Computed values

amorphous SiO2 with 4.1 OH/nm², loss peak (mostly the O-H stretch of weakly hydrogen-bonded OH bonded to Si) in the infrared difference spectrum (after less before, reacting groups only, field normal to the surface, 20 cm-1 line width) of the step O-H* + O-Ru(EtCp)* → (O)2Ru* + EtCpH (earlier: Ru(EtCp)(dmpd) binds at O-H and loses dmpd as Hdmpd; dmpd = 2,4-dimethylpentadienyl), simulation cell of 1.5 nm²; r²SCAN+rVV10 (remark: not checked against measurements; one small patch, and a learned potential made the glass; the product may have lower forms); infrared (IR) absorption intensity lost per simulation cell, as for one line of the same height: 1.1 km/mol